Calculated properties

* orthorhombic lanthanum diselenide (LaSe2) (Pma2): PBEsol V/N 25.0 Å³/atom